Calculated properties

| Compound | Space group | System | Functional | Remark | Result |
|---|---|---|---|---|---|
| the fcc Rh(111) / about 10 Å of melt-quenched Ti2ON / fcc Rh(111) junction | - | the lowest in energy of 3 small samples, listed from the bottom up, close-packed rows parallel, the two leads aligned | r2SCAN meta-GGA | this method missed its lab check; a learned potential made the glass | lowest unrelaxed work of separation among the cuts 3.46 J m-2; relaxed work of separation at the weakest rigid cut 3.27 J m-2; rigid work of adhesion of the bottom Rh/Ti2ON interface 5.76 J m-2; rigid W_sep between the Ti2ON and the upper Rh 5.02 J m-2 |
| IrAl3 | P6_3/mmc, No. 194 | decohesion between adjacent (10-10) planes, Na3As-type structure, a cut that shares one atomic plane's atoms between the two sides, with Al outermost on both sides | r2SCAN+rVV10 on r2SCAN geometries | not checked against measurements; this cut was chosen for its relaxed work, and a flat one may break fewer bonds | unrelaxed cleavage energy (total for both faces) 3.04 J m-2; ideal cleavage strength (rigid separation, estimated at the opening where the r2SCAN stress peaks) 21.4 GPa |
| BaSnO3 | Pm-3m, No. 221 | decohesion between adjacent (110) planes, cubic perovskite structure, a cut that shares one atomic plane's atoms between the two sides, with O outermost on both sides | PBEsol on rescaled r2SCAN geometries | not checked against measurements; this cut was chosen for its relaxed work, and a flat one may break fewer bonds | unrelaxed cleavage energy (total for both faces) 3.68 J m-2; ideal cleavage strength (rigid separation, estimated at the opening where the r2SCAN stress peaks) 24.1 GPa |